Calculated properties

## Ag2TlBSe4 [#82]
LDA results
remark: without LO-TO splitting
highest-frequency Γ mode without LO–TO splitting: 540 cm⁻¹